First-principles data

Ra$_{2}$LaBiO$_{6}$ (space group No. 12) | r2SCAN meta-GGA | magnetic moment: 0.00 μ_B/atom
BeB$_{2}$O$_{4}$ (space group No. 122) | DFT (PBE) | magnetic moment: 0.00 μ_B/atom
LiAlO2 (space group P4/nmm) | r2SCAN meta-GGA | magnetic moment: 0.00 μ_B/atom
AgTiO$_{2}$F (space group No. 24) | HSE06+D3 | magnetic moment: 0.00 μ_B/atom
perovskite KVF$_{3}$ (space group No. 221) | PBE0 | magnetic moment: 0.00 μ_B/atom
FeTcO$_{4}$ (space group No. 12) | r²SCAN+U | magnetic moment: 0.67 μ_B/atom
orthorhombic TiNiSi (space group Pnma) | r2SCAN meta-GGA | magnetic moment: 0.00 μ_B/atom
TcCoB2 (space group Pnma) | r2SCAN meta-GGA | magnetic moment: 0.00 μ_B/atom